Q: What does MACE-MPA-0 (machine-learned potential) give for a neutral Se vacancy (V_{Se}) (site 4 of 4) in orthorhombic Pb5Sn2Se7 (No. 71) (28-atom supercell, referenced to the pure elements)?
A: The E_form is 2.0 eV.

Q: What does GGA-PBEsol give for a neutral Ni-on-Sb antisite in Ni6Sb (P4/mmm) (28-atom cell, Sb-rich)?
A: The E_form is 2.0 eV.

Task: estimate the r²SCAN+rVV10 result for a neutral Ir vacancy (V_{Ir}) in rhombohedral Sc2IrNi3 (No. 166) (24-atom supercell, referenced to the pure elements).
Answer: E_form 3.4 eV

Q: What does MACE-MPA-0 (machine-learned potential) give for a neutral Sc antisite on the In site (Sc_{In}) (12-fold site) in tetragonal ScAuIn5 (No. 123) (28-atom supercell, referenced to the pure elements) (remark: doubtful: it relaxed to a cell whose proportions differ from the given one's by over 8%)?
A: The E_form is -0.8 eV.

Q: What does r²SCAN give for a neutral S vacancy (V_{S}) (site 2 of 2) in orthorhombic Cd5S3Se2 (No. 71) (30-atom supercell, referenced to the pure elements)?
A: The E_form is 2.7 eV.

Q: What does r²SCAN give for a neutral Ni antisite on the W site (Ni_{W}) in tetragonal WCoNi2 (No. 119) (32-atom supercell, referenced to the pure elements)?
A: The E_form is 1.0 eV.

Q: What does PET-OMat-S (machine-learned potential) give for a neutral V-on-Nb antisite (site 2 of 2) in Nb2WVS8 (Pmm2) (24-atom cell, from the pure elements) (remark: doubtful: it includes the strain energy of another functional's geometry)?
A: The E_form is 0.4 eV.

Task: estimate the LAK result for a neutral Au vacancy (V_{Au}) in tetragonal ScPtAu (No. 107) (27-atom supercell, referenced to the pure elements) (remark: doubtful: it includes the strain energy of another functional's geometry).
Answer: E_form 0.9 eV

Q: What does r²SCAN give for a neutral Cu interstitial (Cu_{i}) in tetragonal Al2NP (No. 115) (32-atom supercell, referenced to the pure elements)?
A: The E_form is 1.5 eV.

Q: What does rVV10 give for a neutral Cu interstitial (Cu_{i}) in monoclinic Bi3SbS3Te3 (No. 8) (30-atom supercell, referenced to the pure elements)?
A: The E_form is 1.0 eV.

Task: estimate the GGA-PBEsol result for a neutral C vacancy (next to 3 Ni and 6 Ti) in TiNiC (P-62m) (27-atom cell, from the pure elements).
Answer: E_form 2.5 eV

Task: estimate the rMS-RPBEl result for a neutral Pb vacancy (V_{Pb}) (site 4 of 4) in triclinic Pb7Se6Te (No. 2) (28-atom supercell, referenced to the pure elements) (remark: doubtful: it includes the strain energy of another functional's geometry).
Answer: E_form 1.9 eV

Q: What does SevenNet-0 (machine-learned potential) give for a neutral Ca vacancy in CaPdRuGe2 (I-4m2) (25-atom cell, from the pure elements)?
A: The E_form is 3.0 eV.

Task: estimate the HSE result for a neutral Ge vacancy (V_{Ge}) (site 3 of 4) in tetragonal Ge3Si2 (No. 119) (30-atom host supercell, Ge-rich regime) (remark: doubtful: it includes the strain energy of another functional's geometry).
Answer: E_form 3.6 eV

Q: What does GGA-PBEsol give for a neutral Zn vacancy (V_{Zn}) (next to 10 Zn) in triclinic ZrPdZn11 (No. 2) (26-atom supercell, referenced to the pure elements)?
A: The E_form is 0.8 eV.

Task: estimate the LDA result for a neutral Hf vacancy (V_{Hf}) (site 3 of 3) in trigonal Hf3TaS7Se (No. 156) (36-atom supercell, referenced to the pure elements) (remark: doubtful: it includes the strain energy of another functional's geometry).
Answer: E_form 6.9 eV